First-principles data

Compound  Symmetry  Case  Functional  Remark  Surface energy [J/m2]
MgCuZn₂Se₄(1 0 0) surface  I4̄2m, No. 121  11.2-Å-thick slab  r²SCAN+D3(BJ)  doubtful: it includes the strain energy of another functional's geometry  0.72